DFT results

When Ba$_2$La$_4$CuPtO$_{10}$ [Cmmm, #65] is calculated with r²SCAN+U, the opposite-spin valence band edge below the VBM is 0.01 eV and the conduction band edge splitting ΔE$_c$ between spin channels is 1.02 eV. When Zr$_3$IrZn$_2$ intermetallic [P-3m1, #164] is calculated with r2SCAN, the volume is 18.1 Å³ per atom. When Cu3Ag [P4/nmm] is calculated with r2SCAN, the ω$_p$ is 8.65 eV, the root mean square (RMS) electron velocity on the Fermi surface is 11.4 ×10⁵ m/s, the resistivity–mean free path product (ρλ) is 7.62 ×10⁻¹⁶ Ω m², the minimum unscreened plasma frequency is 8.40 eV, the maximum plasma frequency is 8.77 eV and the ρλ product along the best axis is 7.23 ×10⁻¹⁶ Ω m². We ran r²SCAN+rVV10 on the rubidium tin bromide Rb$_3$Sn$_4$Br$_{12}$ [Im-3, #204] and found that its average QTAIM charge of Rb is 0.88 e, its average QTAIM charge of Sn is 1.26 e and its average QTAIM charge of Br is -0.64 e.